Simulation summary

According to r2SCAN, Sc4AsS4 (I4/m) has a total magnetic moment per atom of 0.00 μ_B/atom. According to r2SCAN, AuDyIn2 (I4/mmm, #139) (remark: 4f moments left out) has a total magnetic moment per atom of 0.00 μ_B/atom. According to r2SCAN, HgPo (Fm-3m) has a total magnetic moment per atom of 0.00 μ_B/atom. According to r2SCAN, Ca2PF (Pnma) has a total magnetic moment per atom of 0.00 μ_B/atom. According to r2SCAN+rVV10, AlSi3Ti2 (Amm2, #38) has a total magnetic moment per atom of 0.00 μ_B/atom. At the r2SCAN+rVV10 level, Sr2CaP2 (Cmc21) shows a total magnetic moment per atom of 0.00 μ_B/atom. At the r2SCAN level, C2N4Zr9 (P-3c1, #165) shows a total magnetic moment per atom of 0.04 μ_B/atom. At the r2SCAN level, B4Ba2O11Sc2 (C2/c, #15) shows a total magnetic moment per atom of 0.00 μ_B/atom. According to r2SCAN, Ca3CdO4 (Pmmn, #59) has a total magnetic moment per atom of 0.00 μ_B/atom. According to PBEsol, SnV3 (Cmcm, #63) has a total magnetic moment per atom of 0.00 μ_B/atom. At the r2SCAN level, As2Cs2Si (Ibam, #72) shows a total magnetic moment per atom of 0.00 μ_B/atom. According to r2SCAN, Pr3Ni2B2N3 (I4/mmm) (remark: 4f moments left out) has a total magnetic moment per atom of 0.00 μ_B/atom. At the r2SCAN level, Mn3Pd12Ta (I4/mmm, #139) shows a total magnetic moment per atom of 0.00 μ_B/atom. According to r2SCAN+U, Ga2MnO4 (Imma, #74) has a total magnetic moment per atom of 0.00 μ_B/atom. According to r2SCAN, MgPtF6 (R-3) has a total magnetic moment per atom of 0.00 μ_B/atom. At the r2SCAN level, Cr23C6-type B6Co23 shows a total magnetic moment per atom of 1.19 μ_B/atom. According to r2SCAN, Cs3FeO3 (P2_1/c, #14) has a total magnetic moment per atom of 0.00 μ_B/atom. At the r2SCAN level, B6O15Tm4 (C2/c, #15) (remark: 4f moments left out) shows a total magnetic moment per atom of 0.00 μ_B/atom. According to r2SCAN, NbSe2Tl (P-6m2, #187) has a total magnetic moment per atom of 0.00 μ_B/atom. According to r2SCAN+D4, SeSi2 (Cmcm, #63) has a total magnetic moment per atom of 0.00 μ_B/atom. According to r2SCANh, Ag2FeI4 (I-42m) has a total magnetic moment per atom of 0.00 μ_B/atom. According to r2SCAN+rVV10, In4Sb3Se (I-42m, #121) has a total magnetic moment per atom of 0.00 μ_B/atom. According to r2SCAN, Hf5N3Zn2 (R-3m, #166) has a total magnetic moment per atom of 0.00 μ_B/atom. At the r2SCAN level, LaMoO4 (I4_1/a, #88) (remark: the magnetic order is undecided) shows a total magnetic moment per atom of 0.17 μ_B/atom. At the r2SCAN level, Li3Ni7P4 (C2/m) shows a total magnetic moment per atom of 0.00 μ_B/atom. According to HSE06, BaSrLuBiO6 (Pc) has a total magnetic moment per atom of 0.00 μ_B/atom. At the r2SCAN level, Y2CoIn8 (P4/mmm) (remark: the magnetic order is undecided) shows a total magnetic moment per atom of 0.00 μ_B/atom. At the r2SCAN+rVV10 level, CaY3Se4 (I4/mmm) shows a total magnetic moment per atom of 0.00 μ_B/atom. According to PBE0, Al6O11Sr2 (Pnnm, #58) has a total magnetic moment per atom of 0.00 μ_B/atom. According to r2SCAN, CaPrSi3 (P21/m) (remark: 4f moments left out) has a total magnetic moment per atom of 0.00 μ_B/atom. At the HSE06 level, AlMgO4Sc (R3m, #160) shows a total magnetic moment per atom of 0.00 μ_B/atom. According to r2SCAN, BiO4Rb3 (R3c, #161) has a total magnetic moment per atom of 0.00 μ_B/atom.